wurtzite ZnO (P63mc), Ag on Zn's site next to N on O's site, charge 0, spin 1, about C1 symmetry, nucleus: Zn with 3 O at 1.95 Å and 1 N at 2.08 Å, 2.08 Å from the atom with the most spin
functional: DD-PBE0 on HSE06 geometries
remark: the ground state is unsure
eQV_zz/h (⁶⁷Zn): 25.3 MHz
local spin population from Voronoi analysis: 0.055 electrons